When AlGa2P3 (#156) ((0001) plane strained biaxially by -1%) is calculated with GFN1-xTB (tight binding), the softest optical mode frequency at q = 0 (negative if unstable) is 66.44 cm⁻¹.